First-principles data

RPBE-D3//r2SCAN+rVV10 gives AlMe adsorbed on α-cristobalite SiO2(101) with 4.9 single silanols per nm² (coverage 0.61 per nm², intact) (remark: the same calculation in r2SCAN+rVV10 missed its lab check) an adsorption energy (negative if bound) of -0.55 eV.